Simulation summary

Task: estimate the MACE-MPA-0 (machine-learned potential) result for Sn2CGe [P3m1].
Answer: lowest optical phonon frequency at Γ (imaginary shown as negative) 34.60 cm^-1